DFT results

Mo_W defect in freestanding single-layer 2H-WS$_{2}$ at +4% biaxial strain
functional: hybrid DFT (HSE06)
favored charge state with the Fermi energy at the gap centre: 0.00 e
only stable charge state: 0.00 e

Fe adatom defect in free-standing monolayer MoSe$_{2}$ (2H phase)
functional: dielectric-dependent range-separated hybrid r2SCAN
favored charge state with the Fermi energy at the gap centre: 1 e
highest thermodynamically stable charge state: 1 e
lower end of the range of stable charges: -1 e

an adatom of Pd on free-standing monolayer 1T-HfSe2
functional: dielectric-dependent range-separated hybrid r2SCAN
favored charge state with the Fermi energy at the gap centre: 0.00 e
only stable charge state: 0.00 e

adatom of F on the Se face of free-standing Janus 2H-WSSe monolayer
functional: hybrid DFT (HSE06)
remark: a charge is only barely stable
favored charge state with the Fermi energy at the gap centre: -1 e
highest thermodynamically stable charge state: 1 e
lower end of the range of stable charges: -1 e

Cr on Mo's site beside an adatom of H in free-standing monolayer 2H-MoTe2
functional: dielectric-dependent range-separated hybrid r2SCAN
favored charge state with the Fermi energy at the gap centre: 0.00 e
highest thermodynamically stable charge state: 1 e
lower end of the range of stable charges: -1 e

substitutional point defect Mo_N in an unsupported h-BN monolayer
functional: dielectric-dependent range-separated hybrid r2SCAN
favored charge state with the Fermi energy at the gap centre: 0.00 e
highest thermodynamically stable charge state: 1 e
lower end of the range of stable charges: -1 e

an adatom of Al on free-standing monolayer GeS (puckered)
functional: r2SCAN+rVV10
favored charge state with the Fermi energy at the gap centre: 1 e

S on Sb's site in free-standing monolayer antimonene (buckled honeycomb)
functional: hybrid DFT (HSE06)
favored charge state with the Fermi energy at the gap centre: 0.00 e
highest thermodynamically stable charge state: 1 e
lower end of the range of stable charges: -1 e

P_S defect in freestanding single-layer 2H-MoS$_{2}$ at +2% biaxial strain
functional: hybrid DFT (HSE06)
favored charge state with the Fermi energy at the gap centre: -1 e
highest thermodynamically stable charge state: 0.00 e
lower end of the range of stable charges: -1 e

isolated Pt adatom on an unsupported 1T-ZrSe$_{2}$ monolayer
functional: r2SCAN+rVV10
favored charge state with the Fermi energy at the gap centre: 0.00 e

argutite (germanium dioxide), B$_{\mathrm{O}}$ center, using elemental reference phases for the atomic chemical potentials
functional: r2SCAN with HSE06 band edges
remark: not checked against measurements
preferred defect charge q with the electron chemical potential at mid-gap: 3 e